DFT results

- TaIrCu4 in F-43m, neutral tantalum-on-iridium antisite defect (Ta_Ir), supercell size: 24 atoms, reference: pure elements: MS2 (remark: doubtful: it includes the strain energy of another functional's geometry) formation energy 1.50 eV
- Pt4Pd5Ge4(101) in I4/m, d_slab = 7.4 Å: DFT-r2SCAN work function 5.06 eV
- Mg5Au3 in I4/mcm: TASK density of states within about 0.4 eV of the Fermi level 0.235 states/eV per atom
- K2AgVCl6 in P-3m1: DFT-PBEsol density of states within about 0.4 eV of the Fermi level 0.405 states/eV per atom, spin polarisation near the Fermi level 99.91 %, largest spin moment on one atom 1.794 μB
- Mg2GeO4 in Fddd, neutral germanium-site vacancy (V_Ge), simulation box of 28 atoms: DD-r²SCANH computed gap between filled and empty levels 4.135 eV, net spin moment of the cell 4 μB, largest spin moment on one atom 0.897 μB
- L12 TiPt3, substitutional rhenium impurity at the platinum site (Re_Pt), 1 in every 24 substituted: vdW-DF3-opt1 density of states within about 0.4 eV of the Fermi level 0.511 states/eV per atom
- MoPtNi2 in I4/mmm, neutral nickel-site vacancy (V_Ni), simulation box of 32 atoms: SOGGA density of states within about 0.4 eV of the Fermi level 0.838 states/eV per atom
- RuCd2C6N6 in P-31m, substitutional arsenic impurity at the nitrogen site (As_N), 1 in every 18 substituted: PET-OMat-S (machine-learned potential) substitution energy 3.33 eV
- L12 Ni3Al, substitutional lead impurity at the nickel site (Pb_Ni), 1 in every 24 substituted: DFT-PBEsol (remark: doubtful) net spin moment of the cell 1.314 μB
- FeNbGe2 in P4/nmm, (100) surface, 7.2 Å film: DFT-PBEsol net magnetic moment 0.44 μB per atom
- La5Se4S(100) in I4/mmm, d_slab = 6.3 Å: DFT-HSE06 (remark: doubtful: it includes the strain energy of another functional's geometry) surface energy 0.87 J/m²
- Sr5N2S2 in C2/m: DFT-r2SCAN bulk modulus 52 GPa
- Co3Ni2O8 in C2/m: DFT-PBEsol computed band gap 0.00 eV
- PtTa2Se6 in C2/m: rVV10 density of states within about 0.2 eV of the Fermi level 0.163 states/eV per atom
- Ca4RhAu3 in R-3m, neutral rhodium-on-gold antisite defect (Rh_Au) (14-fold site), simulation box of 32 atoms: mTASK density of states within about 0.4 eV of the Fermi level 0.384 states/eV per atom
- IrSiTe(001) in P21/c, d_slab = 14.5 Å: HSE12s work function 4.64 eV
- Mg2Mo3O8 in P63mc, substitutional silicon impurity at the magnesium site (Si_Mg) (4-fold site), 1 in every 4 substituted: BEEF-vdW (remark: doubtful: this method may have relaxed the cell to another structure than the given one) substitution energy 1.19 eV
- Sr2Fe3O3S2 in Pbam, substitutional bismuth impurity at the sulfur site (Bi_S), 1 in every 8 substituted: DFT-HSE06 substitution energy 4.12 eV
- LaAu2ZnGa(100) in I-4m2, d_slab = 8.6 Å: r²SCAN+SOC work function 3.78 eV
- Cd2GeSiP4 in I-4: MACE-MPA-0+D3(BJ) (machine-learned potential) shear modulus (Hill average) 26.66 GPa, Young's modulus (Hill average) 72.06 GPa, elastic constant C11 124.1 GPa, elastic constant C12 76.91 GPa, elastic constant C13 69.15 GPa, elastic constant C33 80.67 GPa
- GdFeO3-type YTiO3: HSE12s (remark: doubtful) computed widest gap near the Fermi level 2.964 eV [measured: band gap 1.0 eV (orthorhombic perovskite, Mott gap)]
- CaIr2Sn2 in P4/nmm: r²SCAN+SOC density of states within about 0.4 eV of the Fermi level 0.450 states/eV per atom
- Ti2NbVO8 in Immm, substitutional zirconium impurity at the titanium site (Zr_Ti), 1 in every 8 substituted: DFT-PBEsol density of states within about 0.4 eV of the Fermi level 0.354 states/eV per atom, spin polarisation near the Fermi level 74.95 %, net spin moment of the cell 7.999 μB, largest spin moment on one atom 1.306 μB
- Zr3TaC2N2 in R-3m, neutral carbon-site vacancy (V_C), simulation box of 32 atoms: HISS density of states within about 0.4 eV of the Fermi level 0.242 states/eV per atom